[r²SCAN] amorphous In-Zn-O with In:Zn = 5:1, O atom (bonded to 2 In and 2 Zn; 3.72 Å from the defect) at interstitial H (charge -1; as a hydroxyl; nearest metals In at 2.4 Å, In at 2.7 Å, In at 2.8 Å, In at 2.8 Å and Zn at 3.2 Å) (remark: not checked against measurements; a learned potential made the glass; it may ionize in a larger cell; metals trap two of the electrons, and in HSE06 such forms are almost never as stable as charge +1; includes a lasting rearrangement of the glass; without the cell's charged background, about 0.2 eV higher per unit of positive charge; with the core hole its sign may differ): initial-state O 1s core-level shift (CLS) from the mean O binding energy in the defect-free film = 0.29 eV, initial-state ΔBE(O 1s) vs. the same atom without the defect = -0.23 eV
[r²SCAN] amorphous In-Zn oxide (In:Zn = 2:1), O atom (bonded to 4 In; 3.55 Å from the defect) at two interstitial H from a split H2 (charge 0; as one H on metal and a hydroxyl; the metals nearest to either H are Zn at 1.6 Å, Zn at 2.4 Å, In at 2.5 Å, Zn at 2.6 Å and In at 2.7 Å) (remark: not checked against measurements; a learned potential made the glass; with the core hole its sign may differ): initial-state O 1s core-level shift (CLS) from the mean O binding energy in the defect-free film = -0.13 eV, initial-state ΔBE(O 1s) vs. the same atom without the defect = 0.11 eV
[r²SCAN] a-InGaZnO (In:Ga:Zn = 1:1:2), O atom (bonded to 2 In and 2 Zn; 2.92 Å from the defect) at an O vacancy holding two H (charge 0; as two H on metals; the missing O was bonded to 1 Ga and 2 Zn; nearest metals Ga at 1.9 Å, Zn at 1.9 Å, Zn at 2.1 Å, Zn at 3.1 Å and Ga at 3.3 Å) (remark: not checked against measurements; a learned potential made the glass; with the core hole its sign may differ): initial-state O 1s core-level shift (CLS) from the mean O binding energy in the defect-free film = -0.17 eV, initial-state ΔBE(O 1s) vs. the same atom without the defect = -0.02 eV
[r²SCAN] a-InGaZnO (In:Ga:Zn = 2:3:1), O atom (bonded to 2 Ga and 2 Zn; to 2 Ga and 1 Zn without the defect; 2.26 Å from the defect) at an O vacancy with one H 3.0 Å away (charge -1; as H on metal; the missing O was bonded to 2 Ga and 1 Zn; the metals nearest to the vacant site are Zn at 1.8 Å, In at 2.0 Å, In at 2.5 Å, Ga at 3.3 Å and Ga at 3.5 Å) (remark: not checked against measurements; a learned potential made the glass; metals trap two of the electrons, and in HSE06 such forms are almost never as stable as charge +1; includes a lasting rearrangement of the glass; without the cell's charged background, about 0.2 eV higher per unit of positive charge; with the core hole its sign may differ): initial-state O 1s core-level shift (CLS) from the mean O binding energy in the defect-free film = 0.59 eV, initial-state ΔBE(O 1s) vs. the same atom without the defect = 0.40 eV
[r²SCAN] amorphous In-Ga oxide (In:Ga = 1:5), O atom (bonded to 2 In and 2 Ga; 3.24 Å from the defect) at interstitial H (charge -1; as H on metal; nearest metals Ga at 1.6 Å, Ga at 2.1 Å, In at 2.9 Å, Ga at 3.0 Å and Ga at 3.0 Å) (remark: not checked against measurements; a learned potential made the glass; usually not the lowest form at this charge; without the cell's charged background, about 0.2 eV higher per unit of positive charge; with the core hole its sign may differ): initial-state O 1s core-level shift (CLS) from the mean O binding energy in the defect-free film = 0.38 eV, initial-state ΔBE(O 1s) vs. the same atom without the defect = 0.07 eV
[r²SCAN] amorphous In-Ga-O with In:Ga = 2:1, O atom (bonded to 3 In and 1 Ga; 3.24 Å from the defect) at an O vacancy (charge +2; the missing O was bonded to 2 In and 2 Ga; nearest metals In at 2.1 Å, Ga at 2.2 Å, In at 2.2 Å, Ga at 2.5 Å and Ga at 3.7 Å) (remark: not checked against measurements; a learned potential made the glass; without the cell's charged background, about 0.2 eV higher per unit of positive charge; with the core hole its sign may differ): initial-state O 1s core-level shift (CLS) from the mean O binding energy in the defect-free film = 0.83 eV, initial-state ΔBE(O 1s) vs. the same atom without the defect = 0.31 eV
[r²SCAN] a-InGaZnO (In:Ga:Zn = 1:2:1), O atom (bonded to 1 In, 1 Ga and 1 Zn; 3.90 Å from the defect) at interstitial H (charge +1; as a hydroxyl; nearest metals Ga at 2.4 Å, Ga at 2.5 Å, In at 2.6 Å, Ga at 2.7 Å and In at 3.0 Å) (remark: not checked against measurements; a learned potential made the glass; without the cell's charged background, about 0.2 eV higher per unit of positive charge; with the core hole its sign may differ): initial-state O 1s core-level shift (CLS) from the mean O binding energy in the defect-free film = -0.15 eV, initial-state ΔBE(O 1s) vs. the same atom without the defect = 0.03 eV
[r²SCAN] In2O3 in the amorphous phase, O atom (bonded to 3 In; 3.44 Å from the defect) at an O vacancy (charge +2; the missing O was bonded to 3 In; nearest metals In at 2.2 Å, In at 2.4 Å, In at 2.6 Å, In at 3.0 Å and In at 3.4 Å) (remark: not checked against measurements; a learned potential made the glass; without the cell's charged background, about 0.2 eV higher per unit of positive charge; with the core hole its sign may differ): initial-state O 1s core-level shift (CLS) from the mean O binding energy in the defect-free film = -0.25 eV, initial-state ΔBE(O 1s) vs. the same atom without the defect = -0.02 eV
[r²SCAN] a-InGaZnO (In:Ga:Zn = 1:3:6), O atom (bonded to 1 In and 2 Ga; 3.25 Å from the defect) at an O vacancy (charge 0; the missing O was bonded to 1 In, 1 Ga and 2 Zn; nearest metals Zn at 1.6 Å, Zn at 1.7 Å, In at 2.2 Å, Ga at 2.4 Å and Zn at 2.8 Å) (remark: not checked against measurements; a learned potential made the glass; with the core hole its sign may differ): initial-state O 1s core-level shift (CLS) from the mean O binding energy in the defect-free film = 0.26 eV, initial-state ΔBE(O 1s) vs. the same atom without the defect = 0.03 eV
[r²SCAN] a-InGaZnO (In:Ga:Zn = 5:1:3), O atom (bonded to 2 In and 2 Zn; 2.97 Å from the defect) at interstitial H (charge +1; as a hydroxyl; nearest metals In at 2.5 Å, In at 2.6 Å, Zn at 2.6 Å, In at 2.7 Å and Zn at 2.7 Å) (remark: not checked against measurements; a learned potential made the glass; without the cell's charged background, about 0.2 eV higher per unit of positive charge; with the core hole its sign may differ): initial-state O 1s core-level shift (CLS) from the mean O binding energy in the defect-free film = -0.12 eV, initial-state ΔBE(O 1s) vs. the same atom without the defect = -0.03 eV
[r²SCAN] Ga2O3 in the amorphous phase, O atom (bonded to 3 Ga; 2.43 Å from the defect) at interstitial H (charge +1; as a hydroxyl; nearest metals Ga at 2.4 Å, Ga at 2.4 Å, Ga at 2.5 Å, Ga at 2.5 Å and Ga at 2.6 Å) (remark: not checked against measurements; a learned potential made the glass; without the cell's charged background, about 0.2 eV higher per unit of positive charge; with the core hole its sign may differ): initial-state O 1s core-level shift (CLS) from the mean O binding energy in the defect-free film = -0.04 eV, initial-state ΔBE(O 1s) vs. the same atom without the defect = 0.15 eV
[r²SCAN] a-InGaZnO (In:Ga:Zn = 3:1:1), O atom (bonded to 2 In and 1 Ga; 3.87 Å from the defect) at an O vacancy holding one H (charge -1; as H on metal; the missing O was bonded to 4 In; nearest metals In at 2.2 Å, In at 2.3 Å, In at 2.5 Å, In at 2.6 Å and Ga at 3.5 Å) (remark: not checked against measurements; a learned potential made the glass; it may ionize in a larger cell; metals trap two of the electrons, and in HSE06 such forms are almost never as stable as charge +1; without the cell's charged background, about 0.2 eV higher per unit of positive charge; with the core hole its sign may differ): initial-state O 1s core-level shift (CLS) from the mean O binding energy in the defect-free film = -0.39 eV, initial-state ΔBE(O 1s) vs. the same atom without the defect = -0.42 eV
[r²SCAN] a-InGaZnO (In:Ga:Zn = 3:2:1), O atom (of a hydroxyl; neighbours In at 2.21 Å (which has 6 O), In at 2.22 Å (5 O), In at 2.55 Å (4 O); H at 0.969 Å; 0.97 Å from the defect) at interstitial H (charge -1; as a hydroxyl; nearest metals In at 2.6 Å, Ga at 2.6 Å, In at 2.6 Å, In at 2.6 Å and Ga at 2.9 Å) (remark: not checked against measurements; a learned potential made the glass; it may ionize in a larger cell; metals trap two of the electrons, and in HSE06 such forms are almost never as stable as charge +1; without the cell's charged background, about 0.2 eV higher per unit of positive charge; with the core hole its sign may differ): initial-state O 1s core-level shift (CLS) from the mean O binding energy in the defect-free film = 0.59 eV, initial-state ΔBE(O 1s) vs. the same atom without the defect = 1.00 eV
[r²SCAN] amorphous Ga-Zn-O with Ga:Zn = 2:1, O atom (bonded to 4 Ga; to 3 Ga without the defect; 2.65 Å from the defect) at an O vacancy holding two H (charge 0; as two H on metals; the missing O was bonded to 3 Ga; nearest metals Ga at 1.8 Å, Ga at 2.1 Å, Ga at 2.2 Å, Zn at 3.4 Å and Ga at 3.5 Å) (remark: not checked against measurements; a learned potential made the glass; with the core hole its sign may differ): initial-state O 1s core-level shift (CLS) from the mean O binding energy in the defect-free film = 0.63 eV, initial-state ΔBE(O 1s) vs. the same atom without the defect = 0.21 eV
[r²SCAN] amorphous In-Zn-O with In:Zn = 1:1, O atom (bonded to 4 In; 2.93 Å from the defect) at interstitial H (charge -1; as a hydroxyl; nearest metals In at 2.6 Å, Zn at 2.6 Å, In at 2.6 Å, In at 2.9 Å and Zn at 2.9 Å) (remark: not checked against measurements; a learned potential made the glass; metals trap two of the electrons, and in HSE06 such forms are almost never as stable as charge +1; includes a lasting rearrangement of the glass; without the cell's charged background, about 0.2 eV higher per unit of positive charge; with the core hole its sign may differ): initial-state O 1s core-level shift (CLS) from the mean O binding energy in the defect-free film = 0.20 eV, initial-state ΔBE(O 1s) vs. the same atom without the defect = 0.23 eV
[r²SCAN] a-InGaZnO (In:Ga:Zn = 2:1:2), O atom (neighbours Ga at 1.85 Å (which has 5 O), Zn at 1.97 Å (4 O), In at 2.20 Å (6 O), In at 2.58 Å (6 O)), pristine structure from quench run 6 (remark: not checked against measurements; a learned potential made the glass): initial-state O 1s core-level shift (CLS) from the mean O binding energy in the defect-free film = -0.47 eV
[r²SCAN] amorphous Ga-Zn-O with Ga:Zn = 1:1, O atom (bonded to 2 Ga and 1 Zn; 3.55 Å from the defect) at an O vacancy (charge +2; the missing O was bonded to 1 Ga and 3 Zn; nearest metals Ga at 2.1 Å, Zn at 2.7 Å, Zn at 2.8 Å, Zn at 2.9 Å and Ga at 3.2 Å) (remark: not checked against measurements; a learned potential made the glass; includes a lasting rearrangement of the glass; without the cell's charged background, about 0.2 eV higher per unit of positive charge; with the core hole its sign may differ): initial-state O 1s core-level shift (CLS) from the mean O binding energy in the defect-free film = 0.09 eV, initial-state ΔBE(O 1s) vs. the same atom without the defect = 0.01 eV
[r²SCAN] amorphous Ga-Zn oxide (Ga:Zn = 1:2), O atom (bonded to 1 Ga and 3 Zn; 3.56 Å from the defect) at an O vacancy holding one H (charge +1; as H on metal; the missing O was bonded to 1 Ga and 3 Zn; nearest metals Ga at 1.9 Å, Zn at 2.0 Å, Zn at 2.5 Å, Zn at 2.6 Å and Zn at 3.5 Å) (remark: not checked against measurements; a learned potential made the glass; without the cell's charged background, about 0.2 eV higher per unit of positive charge; with the core hole its sign may differ): initial-state O 1s core-level shift (CLS) from the mean O binding energy in the defect-free film = 0.15 eV, initial-state ΔBE(O 1s) vs. the same atom without the defect = -0.04 eV
[r²SCAN] amorphous In-Ga-Zn oxide (In:Ga:Zn = 5:1:6), O atom (bonded to 2 In and 2 Zn; 3.50 Å from the defect) at interstitial H (charge -1; as a hydroxyl; nearest metals Zn at 2.5 Å, Zn at 2.6 Å, Ga at 2.6 Å, Zn at 2.7 Å and Zn at 3.0 Å) (remark: not checked against measurements; a learned potential made the glass; it may ionize in a larger cell; metals trap two of the electrons, and in HSE06 such forms are almost never as stable as charge +1; includes a lasting rearrangement of the glass; without the cell's charged background, about 0.2 eV higher per unit of positive charge; with the core hole its sign may differ): initial-state O 1s core-level shift (CLS) from the mean O binding energy in the defect-free film = -0.08 eV, initial-state ΔBE(O 1s) vs. the same atom without the defect = 0.08 eV
[r²SCAN] amorphous In-Zn-O with In:Zn = 1:3, O atom (bonded to 4 Zn; 2.52 Å from the defect) at interstitial H (charge -1; as H on metal; nearest metals Zn at 1.5 Å, Zn at 1.8 Å, Zn at 2.1 Å, Zn at 2.7 Å and Zn at 3.1 Å) (remark: not checked against measurements; a learned potential made the glass; usually not the lowest form at this charge; without the cell's charged background, about 0.2 eV higher per unit of positive charge; with the core hole its sign may differ): initial-state O 1s core-level shift (CLS) from the mean O binding energy in the defect-free film = -0.37 eV, initial-state ΔBE(O 1s) vs. the same atom without the defect = 0.00 eV
[r²SCAN] amorphous In-Ga-O with In:Ga = 1:1, O atom (bonded to 4 In; 2.59 Å from the defect) at interstitial H (charge -1; as H on metal; nearest metals Ga at 1.7 Å, In at 1.9 Å, Ga at 2.9 Å, Ga at 3.0 Å and In at 3.5 Å) (remark: not checked against measurements; a learned potential made the glass; usually not the lowest form at this charge; without the cell's charged background, about 0.2 eV higher per unit of positive charge; with the core hole its sign may differ): initial-state O 1s core-level shift (CLS) from the mean O binding energy in the defect-free film = -0.43 eV, initial-state ΔBE(O 1s) vs. the same atom without the defect = -0.12 eV
[r²SCAN] amorphous In-Ga-Zn oxide (In:Ga:Zn = 4:1:1), O atom (bonded to 3 In and 1 Zn; 3.46 Å from the defect) at an O vacancy with one H 3.6 Å away (charge -1; as H on metal; the missing O was bonded to 2 In, 1 Ga and 1 Zn; the metals nearest to the vacant site are Zn at 1.8 Å, In at 1.8 Å, Zn at 2.5 Å, In at 2.7 Å and In at 3.5 Å) (remark: not checked against measurements; a learned potential made the glass; it may ionize in a larger cell; metals trap two of the electrons, and in HSE06 such forms are almost never as stable as charge +1; without the cell's charged background, about 0.2 eV higher per unit of positive charge; with the core hole its sign may differ): initial-state O 1s core-level shift (CLS) from the mean O binding energy in the defect-free film = 0.40 eV, initial-state ΔBE(O 1s) vs. the same atom without the defect = -0.20 eV
[r²SCAN] amorphous In-Ga-Zn oxide (In:Ga:Zn = 1:3:2), O atom (bonded to 2 Ga and 1 Zn; 3.40 Å from the defect) at an O vacancy (charge 0; the missing O was bonded to 1 In and 2 Zn; nearest metals Zn at 1.8 Å, In at 1.8 Å, Zn at 1.8 Å, In at 3.4 Å and In at 3.4 Å) (remark: not checked against measurements; a learned potential made the glass; with the core hole its sign may differ): initial-state O 1s core-level shift (CLS) from the mean O binding energy in the defect-free film = 0.02 eV, initial-state ΔBE(O 1s) vs. the same atom without the defect = 0.04 eV
[r²SCAN] amorphous In-Ga-Zn oxide (In:Ga:Zn = 10:1:1), O atom (bonded to 4 In; 3.24 Å from the defect) at an O vacancy (charge 0; the missing O was bonded to 4 In; nearest metals In at 1.7 Å, In at 2.0 Å, In at 2.5 Å, In at 2.9 Å and Zn at 3.7 Å) (remark: not checked against measurements; a learned potential made the glass; with the core hole its sign may differ): initial-state O 1s core-level shift (CLS) from the mean O binding energy in the defect-free film = -0.37 eV, initial-state ΔBE(O 1s) vs. the same atom without the defect = 0.11 eV